First-principles data

| crystal | space group | system | method | density of states N(E) averaged over approximately E_F ± 0.2 eV [states/eV per atom] | ⟨v_F⟩ [10⁵ m/s] |
|---|---|---|---|---|---|
| S | I4/mmm | at 1 GPa | optB88-vdW | 0.337 | 8.517 |